DFT results

Within r2SCAN meta-GGA, KInP<sub>2</sub>S<sub>7</sub> (C2, No. 5) is found to have an effective mass of holes in the b direction of 1.1 m_e, a m* of holes at 14° from the normal to (100) of 2.0 m_e and a hole effective mass m<sub>h</sub>* at 14° from [001] of 9.7 m_e.

Na2AgAs (Cmcm) was studied in r2SCAN meta-GGA, where its hole mass parallel to the c-axis equals 0.35 m_e, its m<sub>h</sub>* along a equals 0.80 m_e and its effective mass of holes in the b direction equals 1.4 m_e.

Within r2SCAN meta-GGA, K<sub>5</sub>RhO<sub>4</sub>F<sub>2</sub> (Amm2, No. 38) is found to have a hole mass parallel to the c-axis of 9.4 m_e, an effective mass of holes in the b direction of 12 m_e and a m<sub>h</sub>* along a of 16 m_e.

Within r2SCAN+rVV10, KMnPuTe<sub>3</sub> (P2<sub>1</sub>/m, No. 11) is found to have an effective mass of holes in the b direction of 0.64 m_e.

Sr2Mn(PO4)(P2O7) (P21/c) was studied in r2SCAN+U, where its m<sub>h</sub>* along a equals 1.5 m_e and its effective mass of holes in the b direction equals 47 m_e.

Within r2SCAN meta-GGA, LiAg<sub>2</sub>VO<sub>4</sub> (I-4, No. 82) is found to have a m* of holes parallel to the (001) plane of 2.8 m_e and a hole mass parallel to the c-axis of 11 m_e.

BaBe<sub>2</sub>Ge<sub>2</sub>O<sub>7</sub> (Pmn2<sub>1</sub>, No. 31) was studied in r2SCAN meta-GGA, where its hole mass parallel to the c-axis equals 3.6 m_e, its m<sub>h</sub>* along a equals 7.0 m_e and its effective mass of holes in the b direction equals 18 m_e.

Ca2(SO4)2·H2O (C2) was studied in r2SCAN meta-GGA, where its m* of holes at 16° from the a-axis equals 24 m_e, its effective mass of holes in the b direction equals 29 m_e and its hole eff. mass (16° from ab-plane normal) equals 33 m_e.